r2SCAN meta-GGA run on Ti4AlSi7 [I-4m2] finished: density = 4.00 g/cm^3, energy relative to the most stable decomposition products = -10 meV per atom, E_coh = 5.14 eV atom⁻¹, total DOS at the Fermi energy = 0.27 per eV per atom
r²SCAN+rVV10 run on rhombohedral AlSbO₃ [R3̄] finished: calculated VBM–CBM gap = 3.08 eV
r2SCAN meta-GGA run on tetragonal FeCo₄ [I4/m] finished: density = 8.70 g/cm^3, energy relative to the most stable decomposition products = 7 meV per atom, E_coh = 4.80 eV atom⁻¹, total DOS at the Fermi energy = 0.73 per eV per atom
HSE06 hybrid DFT run on cryolite-type Na₃ScCl₆ finished: calculated VBM–CBM gap = 5.63 eV
r2SCAN meta-GGA run on orthorhombic Ti₃GaO [Cmcm] finished: shear modulus = 81 GPa, Young modulus = 209 GPa
the RPA on a reaction (on r²SCAN's orbitals) run on Cu3ScSe3 [R-3] finished: ΔE (RPA) for Se(s) loss = 0.58 eV per Se atom
PBEsol+DMFT at 600 K, paramagnetic run on orthorhombic Ti₃CO₂ [Fddd] finished: m*/m_band (DMFT) = 1.23, Sommerfeld coefficient γ per formula unit from DMFT = 6.3 mJ/(mol K²), instantaneous local moment from dynamical mean-field theory = 1.503 Bohr magnetons, long-time local moment from DMFT = 0.11 Bohr magnetons, E_g (DMFT, paramagnetic) = 0.0 eV
r2SCAN meta-GGA run on gamma2′-AuCd finished: density = 13.65 g/cm^3, energy relative to the most stable decomposition products = -2 meV per atom, E_coh = 2.46 eV atom⁻¹, total DOS at the Fermi energy = 0.25 per eV per atom [lab value: AuCd (trigonal, P31m): density = 14.02 g/cm³ (298 K, X-ray density, X-ray diffraction)]
HSE06 hybrid DFT run on Ba(H2Se)(SeH)2 [Pmc21] finished: calculated VBM–CBM gap = 4.00 eV
r²SCAN+U run on monoclinic La₂NiCoO₆ [P2₁/c] finished: density = 7.11 g/cm^3, energy relative to the most stable decomposition products = -12 meV per atom
r2SCAN meta-GGA run on monoclinic Sr₃Ga₂O₆ [C2/c] finished: atomic volume = 19.6 Å3/atom
r²SCAN+rVV10 run on rhombohedral K₃Cu₃P₂ [R3̄m], (0001) facet finished: surface energy σ = 0.40 J/m2
r2SCAN meta-GGA run on LaCrTeO6 [P-31c], (10-12) surface finished: IP = 4.79 eV
r2SCAN meta-GGA run on hexagonal ZrMn₆Ga₂Sn₄ [P6/mmm] finished: density = 7.37 g/cm^3, energy relative to the most stable decomposition products = 13 meV per atom, E_coh = 3.56 eV atom⁻¹, total DOS at the Fermi energy = 0.46 per eV per atom
r2SCAN meta-GGA run on monoclinic LaNiO₂(O₂) [P2₁/c] finished: bulk elastic modulus = 108 GPa
diffusion Monte Carlo on cohesion (with LDA's fixed nodes, against r²SCAN) run on rhombohedral Rb₂Sr(CO₃)₂ [R3̄m] finished: ΔE_coh (DMC − DFT) = -0.05 eV atom⁻¹